Q: What does GGA-PBEsol give for the band of the bend of OH bonded to Si (mixed with the Si-O stretch of OH bonded to Si; motion of the slab's own bonds; 5 modes per cell) at the reacting site after the step Zr-O-H* + HfCl4 → Zr-O-HfCl3* + HCl (earlier: ZrCl4 binds at O-H and loses Cl as HCl, then H2O replaces the grafted group's Cl with OH, releasing HCl (three times)) on hydroxylated (101) face of α-cristobalite SiO2 with 4.9 OH nm⁻² present as single silanols (supercell cross-section 1.6 nm²) (remark: such values missed their lab check in r2SCAN+rVV10; the product may have lower forms)?
A: The harmonic wavenumber (intensity-weighted mean) is 897 cm-1.